{"compound": "amorphous Ga-Zn oxide (Ga:Zn = 5:1)", "system": "Ga atom (bonded to 4 O; 1.81 Å from the defect) at an O vacancy (charge +2; the missing O was bonded to 2 Ga and 1 Zn; nearest metals Ga at 1.8 Å, Zn at 2.4 Å, Ga at 2.5 Å, Ga at 3.2 Å and Ga at 3.5 Å)", "method": "HSE06 on r²SCAN geometries", "remark": "such values missed their lab check; a learned potential made the glass", "⁷¹Ga C_Q [MHz]": -28.9}
{"compound": "orthorhombic HfSi₂", "space_group": "Cmcm, no. 63", "system": "self-supporting film (orientation (110), thickness 0.47 nm), 8 atomic layers, both faces Si-terminated and cut 0.38 Å above the next Si layer, 300 K, current along [001]", "method": "RPBE on rescaled r²SCAN geometries", "remark": "not checked against measurements", "G_ball/W [G₀/nm]": 4.12, "area-normalized ballistic conductance [×10¹⁵ S/m²]": 0.668, "bulk-normalized ballistic conductance per area": 1.56, "σ/σ_bulk in the constant relaxation time approximation with τ = τ_bulk": 1.28}